Q: What does r²SCAN give for Rb3CePa2O9 (P-3m1)?
A: The volume is 16.9 Å³ per atom.

Task: estimate the r2SCAN+rVV10 result for ErSm3Tl4S8 (R-3m).
Answer: volume 26.4 Å³ per atom

Q: What does r²SCAN give for CeLiOTe (P4/nmm)?
A: The volume is 21.2 Å³ per atom.

Task: estimate the r²SCAN result for Ca4Co2NiC5 (C2/m).
Answer: volume 15.5 Å³ per atom

Q: What does r²SCAN give for Mg2Pd3Au (Cmmm)?
A: The volume is 15.8 Å³ per atom.

Task: estimate the r²SCAN result for HfAg2KF8 (P-1).
Answer: volume 15.9 Å³ per atom

Task: estimate the r2SCAN+rVV10 result for PdRb2P2 (Cmcm).
Answer: volume 28.1 Å³ per atom

Q: What does r²SCAN give for Sn3NiBa2 (Fmmm)?
A: The volume is 32.4 Å³ per atom.